[r²SCAN+rVV10] MoSe₂ (molybdenum diselenide) in No. 187: energy spacing of the two uppermost valence bands = 1.27 eV
[r²SCAN+rVV10] Ca1 P1 Rb1 Se4 in No. 11: energy spacing of the two uppermost valence bands = 0.04 eV